Simulation summary

Crystal & Symmetry & System & Method & Calculated min. direct gap [eV] \\
\hline
LaYAl2O6 & I-42m & at 1.5 GPa & LDA & 3.593 \\